PdTeSe (C2/m), (010) slab, 5.9 Å film
functional: GGA-PBE
nearest-neighbor distance averaged over all atoms: 2.549 Å
film thickness (nucleus to nucleus): 3.732 Å
shortest interatomic distance: 2.465 Å

WZrC2 (P-6m2), (11-20) slab, 9.1 Å film
functional: GGA-PBEsol
nearest-neighbor distance averaged over all atoms: 2.125 Å
film thickness (nucleus to nucleus): 7.918 Å
shortest interatomic distance: 1.982 Å

SnCd2S3 (P21/m)
functional: GGA-PBE
remark: doubtful
nearest-neighbor distance averaged over all atoms: 2.754 Å

WC-type MoP, (11-20) slab, 8.0 Å film
functional: GGA-PBEsol
nearest-neighbor distance averaged over all atoms: 2.398 Å
film thickness (nucleus to nucleus): 6.641 Å
shortest interatomic distance: 2.367 Å

ZrHf, thin film exposing the (11-20) face, about 8 Å thick, with Al for the outermost Hf
functional: GGA-PBEsol
nearest-neighbor distance averaged over all atoms: 2.990 Å
thickness between the outermost atoms: 6.106 Å
distance from a substituent to the closest unsubstituted atom of the slab: 2.913 Å

PdSn, (100) film, about 9 Å thick, with Ge for the outermost Sn
functional: GGA-PBE
nearest-neighbor distance averaged over all atoms: 2.640 Å
thickness between the outermost atoms: 7.826 Å
distance from a substituent to the closest unsubstituted atom of the slab: 2.566 Å

Pt3ZrSe8, two-dimensional crystal
functional: GGA-PBEsol
nearest-neighbor distance averaged over all atoms: 2.522 Å
thickness between the outermost atoms: 2.968 Å
unit-cell edge length a: 7.308 Å
mean Pt–neighbor distance (6 nearest neighbors): 2.512 Å
mean Zr–neighbor distance (6 nearest neighbors): 2.694 Å

CoNiCu (I4mm), (100) surface, 4.9 Å film
functional: GGA-PBEsol
nearest-neighbor distance averaged over all atoms: 2.351 Å
film thickness (nucleus to nucleus): 3.565 Å
shortest interatomic distance: 2.241 Å